Calculated properties

Q: What does PBEsol on r2SCAN geometries give for the midpoint of the slip by 1/3[1-100] on (0001) in a random hcp Ru0.833Pt0.167 alloy (without segregation) (remark: not checked against measurements)?
A: The generalized stacking-fault energy γ_GSF is 811 mJ/m².

Task: estimate the HSE06 + Boltzmann transport with a constant mean free path result for Ni8Bi8SI (P4) (r2SCAN structure) (remark: the same calculation in r2SCAN missed its lab check; so anisotropic that a polycrystal's value can lie far from the mean).
Answer: Hall carrier concentration nH at 295 K (from the magnitude of the mean RH) 2.29 ×10²² cm⁻³ and Hall mobility per nanometre of carrier mean free path (T = 295 K) 0.952 cm²/(V s)